Crystal & Symmetry & System & Functional & Remark & Result \\
\hline
TlGeVCl$_{6}$ & P312, trigonal & - & hybrid DFT (HSE06) & - & theoretical highest occupied to lowest unoccupied eigenvalue gap 1.845 eV; largest atomic spin magnetic moment 1.848 μ_B \\
Ge$_{5}$S$_{2}$SeTe$_{2}$ & P1, triclinic & neutral Ge-site vacancy (V$_\text{Ge}$) (site 4 of 5), periodic cell with 50 atoms & hybrid DFT (HSE06) & - & theoretical highest occupied to lowest unoccupied eigenvalue gap 0.000 eV \\
Mo2SSe3 & P3m1 & neutral S vacancy, 24-atom cell & DFT (LDA) & - & theoretical highest occupied to lowest unoccupied eigenvalue gap 0.049 eV \\
Mo$_{2}$SeTe$_{3}$ & P2/m, monoclinic & P incorporated on the Se sublattice (P$_\text{Se}$), on 1 of 4 sublattice sites & hybrid DFT (HSE06) & doubtful: a missing or small moment may come from starting with too little spin, or none & theoretical highest occupied to lowest unoccupied eigenvalue gap 0.000 eV; total spin magnetic moment of the cell 0.000 μ_B; largest atomic spin magnetic moment 0.000 μ_B \\
Sn$_{2}$Pb$_{4}$S$_{3}$Se$_{3}$ & P1, triclinic & Ge incorporated on the Pb sublattice (Ge$_\text{Pb}$) (site 4 of 4), on 1 of 8 sublattice sites & DFT (LDA) & - & theoretical highest occupied to lowest unoccupied eigenvalue gap 0.077 eV \\
TiAl$_{4}$GeO$_{10}$ & Amm2, orthorhombic & Si incorporated on the Al sublattice (Si$_\text{Al}$) (site 2 of 2), 25% Si-doped & DD-RSH-CAM & - & theoretical highest occupied to lowest unoccupied eigenvalue gap 0.000 eV \\
FeRbS$_{2}$ & Immm, orthorhombic & Ni incorporated on the Fe sublattice (Ni$_\text{Fe}$), on 1 of 8 sublattice sites & DSH & - & theoretical highest occupied to lowest unoccupied eigenvalue gap 1.505 eV; total spin magnetic moment of the cell 2 μ_B; largest atomic spin magnetic moment 4.113 μ_B \\
SnPb$_{2}$Se$_{2}$Te & P3m1, trigonal & neutral Sn-on-Pb antisite (Sn$_\text{Pb}$) (next to 3 Se and 3 Te), periodic cell with 24 atoms & WC & doubtful: the cells may differ in a second way, such as a distortion that only some of them made, so their differences needn't come from the stated change & theoretical highest occupied to lowest unoccupied eigenvalue gap 0.098 eV \\
inverse perovskite InTi$_{3}$N & - & - & PBEsol+U & - & theoretical highest occupied to lowest unoccupied eigenvalue gap 0.000 eV \\
Pb$_{4}$SSe$_{2}$Te & R3m, rhombohedral & Sb incorporated on the Pb sublattice (Sb$_\text{Pb}$) (next to 3 Se and 3 Te), on 1 of 16 sublattice sites & DFT (PBEsol) & - & theoretical highest occupied to lowest unoccupied eigenvalue gap 0.000 eV; theoretical largest gap near E$_{F}$ 0.229 eV \\
In8N3As5 & Pmm2 & - & hybrid DFT (HSE06) & - & theoretical highest occupied to lowest unoccupied eigenvalue gap 0.124 eV \\
ReMg$_{7}$C$_{12}$ & Cm, monoclinic & far configuration & DFT (r2SCAN) & doubtful: the moment doesn't fit the electron count, so bands are partly filled on this k-mesh & theoretical highest occupied to lowest unoccupied eigenvalue gap 0.000 eV \\
In$_{5}$AsSb$_{4}$ & Cm, monoclinic & neutral Sb-site vacancy (V$_\text{Sb}$) (site 1 of 2), periodic cell with 30 atoms & DFT (r2SCAN) & - & theoretical highest occupied to lowest unoccupied eigenvalue gap 0.000 eV \\
ZnCd$_{5}$S$_{2}$Te$_{4}$ & P1, triclinic & Sb incorporated on the Te sublattice (Sb$_\text{Te}$) (site 3 of 4), on 1 of 8 sublattice sites & DFT (PBEsol) & - & theoretical highest occupied to lowest unoccupied eigenvalue gap 0.000 eV \\
FeZnPO$_{5}$ & P$\bar{1}$, triclinic & neutral Fe-on-Zn antisite (Fe$_\text{Zn}$), periodic cell with 32 atoms & AM05 & doubtful: the moment doesn't fit the electron count, so bands are partly filled on this k-mesh & theoretical highest occupied to lowest unoccupied eigenvalue gap 0.000 eV \\
sulphotsumoite (Bi$_{3}$Te$_{2}$S) & - & Se incorporated on the Te sublattice (Se$_\text{Te}$) (6-fold site), 25% Se-doped & HSE06+D3(BJ) & - & theoretical highest occupied to lowest unoccupied eigenvalue gap 0.141 eV \\